DFT results

Compound	Space group	Case	Functional	Remark	Result
tetragonal Co1 Ni2 Pt1 Ru2	P4mm	-	DFT (PBEsol)	without LO-TO splitting	top zone-centre optical mode 270 cm^-1
CuAu-ordered CuInS2	P-4m2	-0.5% uniaxial strain along [110]	rMS-RPBEl	-	strain-induced change in total energy 0.135 meV atom⁻¹; uniaxial stress (tension positive) -0.202 GPa
hexagonal Nb1 Se6 Te2 W3	P-6m2	-	r2SCAN+D3(BJ)	-	ΔE_f -0.54 eV per atom
triclinic C20H16Br2	P-1	external pressure of 6 GPa	r2SCAN+D3(BJ)	-	theoretical min. direct gap 3.191 eV
tetragonal BaMoO4 (barium molybdate(VI))	I41/a	external pressure of 16 GPa	PET-MAD-S 1.6 (machine-learned potential)	-	elastic tensor component C44 31.26 GPa; ν_VRH 0.427; aggregate compressional wave velocity V_P 4.993 km s⁻¹; isotropic aggregate V_S 1.777 km s⁻¹; θ_D from elastic constants 249.3 K
monoclinic ordered Hf0.5Zr0.5O2	P21/c	-	DFT (PBEsol)	-	ΔE_f -3.56 eV per atom
monoclinic ordered In0.5Al0.5Se	C2/c	-	DFT (PBEsol)	-	lattice constant a 10.08 Å; b-axis length 8.064 Å; lattice constant c 6.177 Å; volumetric mass density 4.989 g/cm3; mean nearest-neighbour distance 2.592 Å; conventional unit-cell parameter β 127.4 °
orthorhombic Au1 S3 Ta1	Cmcm	-	OFR2	-	near-Fermi-level density of states (DOS, window half-width ≈ 0.2 eV) 0.033 states/eV per atom